Relaxed structures from a DFT study of Hf on La's site next to a vacancy of La in La2O3 (P-3m1); on the O site with 4 La at 2.37 to 2.45 Å

They can include metastable forms, forms that only their symmetry keeps from distorting, and reference structures, such as a clean host or a free molecule. Many lattices were held, and may come from another functional. Learned potentials proposed many of the starting structures, and made any amorphous part.

A supercell with the defect (1 Hf, 46 La and 72 O atoms), relaxed in r2SCAN:
119
Lattice="0 13.6321 0 11.8057 -6.816 0 0 -6.816 -12.254" pbc="T T T"
O 9.812 -10.309 -12.25
O 5.89 -10.117 -12.211
O 4.024 -6.966 -12.165
O 6.13 -3.667 -12.22
O 0.008 0.05 -12.193
O 7.841 -0.024 -12.215
O 9.841 -3.421 -12.149
O 3.925 0.355 -12.112
La 3.939 -4.51 -10.872
La 0.035 -4.589 -10.76
La 11.728 -4.519 -10.754
La 5.833 -1.067 -10.826
La 2.004 -0.95 -10.817
La 7.931 2.256 -10.755
La 5.998 -8.002 -10.655
La 9.92 -7.981 -10.743
La 7.84 -4.536 -10.706
La 9.717 -1.21 -10.707
La 3.97 2.358 -10.729
La 1.966 5.649 -10.668
O 0.113 -2.289 -10.195
O 3.879 -2.251 -10.25
O 2.024 -5.723 -10.058
O 5.867 -5.719 -10.072
O 9.799 -5.738 -10.074
O 11.767 -2.209 -10.087
O 9.893 1.045 -10.119
O 5.939 1.189 -10.082
O 1.946 1.255 -10.095
O 7.953 -9.097 -10.045
O 7.772 -2.248 -10.05
O 3.961 4.659 -10.034
O 3.941 -4.447 -8.396
O 1.978 -1.06 -8.395
O 5.819 -1.087 -8.353
O 9.948 -7.974 -8.279
O 0.017 -4.543 -8.294
O 11.705 -4.535 -8.349
O 9.758 -1.174 -8.25
O 7.982 2.238 -8.343
O 5.963 -7.979 -8.207
O 7.849 -4.517 -8.23
O 3.951 2.354 -8.211
O 1.959 5.632 -8.208
La 5.834 -5.662 -7.651
La 0.101 -2.289 -7.668
La 3.895 -2.245 -7.704
La 1.922 1.209 -7.683
La 5.962 1.2 -7.678
La 9.787 -5.698 -7.639
La 11.763 -2.291 -7.605
La 7.75 -2.24 -7.614
La 9.903 1.106 -7.642
La 7.951 4.503 -7.59
La 2.036 7.961 -7.649
La 3.968 4.619 -7.524
O 3.938 7.079 -6.321
O 1.988 -3.315 -6.195
O 6.146 3.238 -6.197
O 7.949 -6.87 -6.101
O 5.822 -3.274 -6.139
O 11.763 -0.057 -6.107
O 7.744 0.018 -6.068
O 1.746 3.18 -6.145
O 9.899 3.387 -6.09
O 9.857 -3.453 -6.047
O 0.141 0.065 -6.011
O 3.814 0.126 -6.016
La 3.904 2.275 -4.805
O 3.936 4.57 -4.796
La 11.769 -4.574 -4.651
La 3.922 -4.461 -4.67
La 9.843 -7.985 -4.583
La 7.863 -4.542 -4.626
La 9.842 -1.176 -4.592
La 5.875 -1.075 -4.577
La 7.869 2.232 -4.615
La 11.799 2.295 -4.611
La 1.914 5.698 -4.559
La 5.967 5.699 -4.591
La 1.97 -0.985 -4.54
O 7.844 -2.264 -3.957
O 9.885 1.089 -3.955
O 7.906 4.494 -3.965
O 1.98 7.988 -4.02
O 5.864 7.991 -4.046
O 9.762 -5.729 -3.94
O 11.788 -2.337 -3.934
O 3.871 -2.183 -3.928
O 0.063 11.386 -3.906
O 5.766 1.263 -3.804
O 2.125 1.366 -3.54
O 6.016 5.748 -2.269
O 11.724 -4.7 -2.244
O 7.803 -4.56 -2.175
O 5.912 -1.139 -2.18
O 7.959 2.222 -2.196
O 1.824 5.749 -2.219
O 0.025 9.103 -2.15
O 3.924 9.149 -2.229
O 9.874 -1.191 -2.133
O 1.908 -0.913 -2.075
O 9.831 5.636 -2.104
La 5.816 7.901 -1.556
La 9.72 -5.721 -1.513
La 3.911 -2.252 -1.532
La 7.86 -2.295 -1.501
Hf 1.538 1.123 -1.511
La 9.901 1.088 -1.514
La 0.075 4.456 -1.538
La 7.788 4.502 -1.52
La 2.013 7.924 -1.542
La 0.029 11.365 -1.486
La 6.082 1.109 -1.422
O 3.656 0.98 -0.814
O 1.684 2.786 -0.283
O 0.196 0.181 -0.217
O 7.848 -0.024 -0.055
O 1.999 10.384 -0.02
